When a N-on-B antisite in hexagonal BN (at the measured lattice, charge -1, spin 1/2, about Cs symmetry, nucleus: B with 3 N at 1.38 to 1.48 Å, 2.84 Å from the atom with the most spin, mean of 2 alike) is calculated with HSE (remark: a lower, rearranged state exists), the quadrupole coupling eQVzz/h of ¹¹B is 3.61 MHz, the field-gradient asymmetry η is 0.50, the net spin on the atom (in its Voronoi cell) is 0.016 electrons and the net p spin on the atom (in its PAW sphere) is 0.007 electrons.
When Al-site B adjacent to Al-site Sc in w-AlN (charge -1, spin 1/2, about C1 symmetry, nucleus: B with 4 N at 1.55 to 1.72 Å, part of the defect, 3.14 Å from the atom with the most spin) is calculated with HSE, the quadrupole coupling eQVzz/h of ¹¹B is -1.00 MHz, the field-gradient asymmetry η is 0.46, the net spin on the atom (in its Voronoi cell) is 0.028 electrons, the net s spin on the atom (in its PAW sphere) is 0.011 electrons and the net p spin on the atom (in its PAW sphere) is 0.016 electrons.